Simulation summary

Within DFT-PBEsol, the (001) surface plane of manganese phosphide (Mn3P) [Cmcm, no. 63] (3.4 Å thick) (remark: not the ground state) is found to have a specific surface energy of 2.72 J m⁻². The (11-20) surface plane of strontium gold arsenide (SrAuAs) [P-6m2, no. 187] (8.9 Å thick) was studied in DFT-r2SCAN, where its average distance from each atom to its closest neighbor equals 2.707 Å, its height difference between the highest and lowest nuclei in the film equals 7.008 Å and its shortest interatomic contact equals 2.472 Å. Within DFT (LDA), MgAg2SiTe2S2 [C2, no. 5] (remark: doubtful: it includes the strain energy of another functional's geometry) is found to have a formation energy of -0.43 eV/atom. Within GAM, Ta3NbRu5Co intermetallic [Cm, no. 8] (remark: doubtful: it includes the strain energy of another functional's geometry) is found to have an energy relative to the composition-weighted average of Nb4Ru5Co and Ta4Ru5Co in their C2/m forms of 3.802 meV/atom. Within PET-OMAD-S (machine-learned potential), a neutral Hf vacancy in HfPd2In [P4/mmm] (32-atom cell, from the pure elements) is found to have a formation enthalpy of 2.40 eV. Within MACE-MPA-0 (machine-learned potential), rubidium technetium oxide (Rb3TcO4) [I-42m, no. 121] is found to have a formation energy of -1.64 eV/atom. the ZnInNO(100) surface [Pca2_1, no. 29] (8.8 Å thick) was studied in SOGGA, where its electron affinity χ equals 4.78 eV. The (110) surface plane of Sc5RhAu4 intermetallic [P4/mmm, no. 123] (4.7 Å thick) was studied in DFT-HSE06, where its N(E) within ~0.2 eV of EF equals 0.605 states/eV per atom. Within DFT-HSE06, a gallium-on-tin substitution in Cu2CdSnS2Se2 [C2, no. 5] (1 of 4 replaced) is found to have a theoretical electronic gap between occupied and empty levels of 0.000 eV. Within PET-MAD-S 1.6 (machine-learned potential), La6Pt4CuAuIn6 [P-62m, no. 189] is found to have a c44 of 45.22 GPa, a highest Γ-point phonon frequency of the simulation cell of 178.8 1/cm, an energy relative to the composition-weighted average of La3Pt2CuIn3 and La3Pt2AuIn3 in their P-62m forms of 1.137 meV/atom, an isotropic Poisson ratio (VRH) of 0.290, a longitudinal wave velocity of the polycrystalline aggregate of 3.593 km s⁻¹ and a polycrystalline transverse sound velocity of 1.954 km s⁻¹. The (100) surface of YbMn2Ge2 [I4/mmm] (5.8 Å film) was studied in DFT-HSE06, where its N(E) within ~0.2 eV of EF equals 0.299 states/eV per atom, its spin polarization around the Fermi energy equals 14.84 % and its largest single-site spin moment (m_max) equals 3.614 μ_B. A film, in (010) orientation, of chromium boride (Cr2B) (roughly 7 Å in thickness, outermost Cr sites occupied by Mo) was studied in DFT-PBEsol, where its net magnetization equals 0.06 μB/atom. In substituting for Sn in La4Ag3Sn [I4/mmm] (1 in 4) was studied in DFT-r2SCAN, where its N(E) within ~0.4 eV of EF equals 0.980 states/eV per atom. Within BEEF-vdW, HfZr7Fe2Ni2As4 [Cm] (remark: doubtful: it includes the strain energy of another functional's geometry) is found to have a formation energy of -0.73 eV/atom. the ScAsTe(010) surface [Pnma, no. 62] (9.7 Å thick) was studied in HISS, where its work function φ equals 4.91 eV. Within r2SCAN+D4, a sulfur-on-selenium substitution (3-fold site) in a sheet of Bi2Se2Te (12.5% S-doped) (remark: doubtful) is found to have an E_vac − E_VBM of 5.64 eV.